{"compound": "amorphous In-Ga oxide (In:Ga = 1:1)", "system": "O atom (bonded to 2 In and 1 Ga; to 3 In and 1 Ga without the defect; 2.87 Å from the defect) at an O vacancy holding one H (charge -1; as H on metal; the missing O was bonded to 1 In and 2 Ga; nearest metals In at 1.5 Å, Ga at 1.7 Å, Ga at 2.7 Å, Ga at 3.5 Å and In at 3.7 Å)", "method": "DFT-r2SCAN", "remark": "such values missed their lab check; a learned potential made the glass; metals trap two of the electrons, and in HSE06 such forms are almost never as stable as charge +1", "quadrupole coupling C_Q of ¹⁷O [MHz]": 4.21, "field-gradient asymmetry η": 0.67}
{"compound": "clean InP(110) slab", "system": "Mo atom (in ClMoO2; bonded to 2 O and Cl, and to P of the surface) of the adsorbed product of the step MoO2Cl2 → MoO2Cl* + Cl*, coverage = 0.68/nm2", "method": "r²SCAN on r²SCAN+rVV10 geometries", "remark": "the product may have lower forms; less sure, as electrons probably drifted into a level that the hole pulls down", "Bader charge of Mo (with the core hole, counting its charge) [e]": 1.72, "adsorbate's gain of Bader electrons with the core hole (which overstates the charge transfer)": 0.95}
{"compound": "hydroxylated α-cristobalite SiO₂(101) (single silanols, 4.9 OH/nm²)", "system": "band of the O-H stretch of OH bonded to Si (one mode per cell) at the reacting site after the step O-H* + SiH3(NiPr2) → O-SiH3* + HNiPr2, 1.6 nm² per periodic cell", "method": "DFT-PBEsol", "remark": "the product may have lower forms", "mean length of the stretching bonds [Å]": 0.979}
{"compound": "a free-standing (111) film of 5 cation layers cut from polar orthorhombic (Pca21) ZrO2", "system": "polar axis c, with 1 × (O replaced by 2 Cl) on each face per 46 Å² cell", "method": "r²SCAN+rVV10", "remark": "not checked against measurements; includes the effect of the field from its faces' net charge; it may have no barrier to the lower form; only metastable", "excess energy per surface area (mean of both faces, relative to the crystal and free HCl and H2O at 0 K) [J/m²]": 0.878, "energy relative to the bulk monoclinic (P21/c) phase and free HCl and H2O at 0 K [meV per cation]": 285.5, "energy change from the bare film (per O replaced by 2 Cl, taking up HCl and giving off H2O, negative if favorable) [eV]": -2.030, "energy above the lowest structure found for this film [meV per cation]": 28}
{"compound": "amorphous InGaZnO4 (cooled at 270 K/ps)", "system": "O atom (bonded to 2 In and 1 Ga; 3.09 Å from the defect) at an O vacancy holding one H (charge -1; as H on metal; the missing O was bonded to 2 In and 1 Zn; nearest metals In at 1.9 Å, In at 2.0 Å, In at 2.6 Å, Ga at 3.2 Å and Ga at 3.3 Å)", "method": "DFT-r2SCAN", "remark": "such values missed their lab check; a learned potential made the glass; metals trap two of the electrons, and in HSE06 such forms are almost never as stable as charge +1; includes a lasting rearrangement of the glass", "quadrupole coupling C_Q of ¹⁷O [MHz]": 4.91, "field-gradient asymmetry η": 0.55}
{"compound": "dissociative electron ionisation of an isolated AlH₃(PH₃) molecule into AlH₃⁺, neutral PH₃ and 2 outgoing electrons", "method": "B2GP-PLYP-D3(BJ)//ωB97X-D3(BJ)", "remark": "not checked against measurements", "thermochemical threshold energy at 0 K [eV]": 10.91}
{"compound": "diffusion of the pair of substitutional Cl and a vacancy on Ni sites along the Σ3 (111)[1-10] symmetric tilt grain boundary in CsCl-type NiAl", "method": "DFT-r2SCAN", "remark": "not checked against measurements; a lower path may exist", "migration barrier (along [1-10]) [eV]": 2.63, "migration barrier (along [11-2]) [eV]": 2.63, "migration barrier in the easiest direction minus the bulk's [eV]": -0.40, "migration barrier in the easiest direction minus the bulk's, plus the segregation energy [eV]": -2.81}
{"compound": "aqueous conversion of [MoO2Cl2(OH)(H2O)]⁻ (distorted octahedral, singlet) to [MoO2Cl2(OH)]⁻ (square pyramidal, singlet)", "system": "liquid water as the balancing species", "method": "PBE0-D3(BJ)/SMD//B3LYP-D4 with no outer waters", "remark": "not checked against measurements", "standard Gibbs energy change at 25 °C [kJ/mol]": -5.1}
{"compound": "CH₂COH* → CH₂CO* + H* on Ir(111)", "method": "RPBE//rev-vdW-DF2", "remark": "not checked against measurements", "reaction energy (each species adsorbed separately) [eV]": 0.11}
{"compound": "tetragonal-phase (P4mm) PbZr₀.₅Ti₀.₅O₃(001) with IrO₂-terminated SrIrO₃(001) top and bottom contacts shorted together", "system": "17 cation planes thick, ending in PbO, ordered alloy, cubic perovskite SrIrO3 strained to fit the film, abrupt single-domain model", "method": "LDA on r²SCAN+rVV10 geometries", "remark": "the same calculation in r2SCAN+rVV10 missed its lab check; sensitive to spin; includes any change in the interface's bonding", "change in the electron barrier on polarization switching (pointing away from the electrode minus toward it) [eV]": 1.10}
{"compound": "wurtzite-type ZnO with magnesium on 50% of the cation sites, filling adjoining basal planes sequentially", "system": "fully relaxed Zn₂₄Mg₂₄O₄₈ supercell", "method": "r²SCAN+rVV10", "volume per cation site [Å³]": 23.44, "c/a ratio": 1.574, "mean internal parameter u": 0.3865}
{"compound": "gaseous CuCl(PH3)", "system": "name: chloro(phosphine)copper", "method": "ωB97M-V//ωB97X-D3(BJ)", "remark": "not checked against measurements; the double hybrid and the other functionals disagree", "adiabatic ionization energy [eV]": 9.25}